First-principles data

With HSE06, we obtain for AlAs3In3P in No. 160 a lowest optical phonon at the zone centre (negative if imaginary) of 40.10 cm⁻¹.

Calculations on CaY2Pt2Au intermetallic in No. 107 with GGA-PBEsol yield a lowest optical phonon at the zone centre (negative if imaginary) of 38.61 cm⁻¹.

With HSE06, we obtain for Ti2Rh intermetallic in No. 139 (-3.6% biaxial strain in the (001) plane, other dimensions held) a lowest optical phonon at the zone centre (negative if imaginary) of 202.5 cm⁻¹.

With MACE-MPA-0 (machine-learned potential), we obtain for Al3As2InN2 in No. 156 (+1.2% shear strain between [1-100] and [11-20]) a lowest optical phonon at the zone centre (negative if imaginary) of 58.38 cm⁻¹.

Calculations on stannite CdCu2SiTe4 in No. 121 with LDA yield a lowest optical phonon at the zone centre (negative if imaginary) of 39.94 cm⁻¹.

Calculations on K2PSbSn2 in No. 156 with LDA yield a lowest optical phonon at the zone centre (negative if imaginary) of 39.58 cm⁻¹.

With GGA-PBEsol, we obtain for Mg2TiO4 (magnesium titanium oxide) in No. 164 a lowest optical phonon at the zone centre (negative if imaginary) of 89.91 cm⁻¹.

Calculations on Cl2Fe2OS2Sr2 in No. 139 (-2% uniaxial strain along [001]) with GGA-PBEsol yield a lowest optical phonon at the zone centre (negative if imaginary) of -47.48 cm⁻¹.

With GGA-PBEsol, we obtain for Al6AsP5 in No. 156 (at 0.5 GPa) a lowest optical phonon at the zone centre (negative if imaginary) of 54.63 cm⁻¹, a mean lattice thermal conductivity at 300 K of 44.31 W/(m K), a lattice thermal conductivity across the c axis at 300 K of 53.27 W/(m K) and a mean lattice thermal conductivity at 300 K with a single isotope of each element of 44.31 W/(m K).

Calculations on HgV2O6 (mercury vanadium oxide) in No. 12 with GGA-PBEsol yield a lowest optical phonon at the zone centre (negative if imaginary) of 63.85 cm⁻¹.

With GGA-PBEsol, we obtain for As2BrCa4I in No. 166 (+1.5% shear strain between [11-20] and [1-100]) a lowest optical phonon at the zone centre (negative if imaginary) of 43.14 cm⁻¹, a mean electronic relative permittivity of 6.411 and a long-wavelength refractive index (mean over directions) of 2.532.

With MACE-MPA-0 (machine-learned potential), we obtain for CdCu2SeSnTe3 in No. 8 (+1.5% uniaxial strain along [010]) a lowest optical phonon at the zone centre (negative if imaginary) of 44.61 cm⁻¹.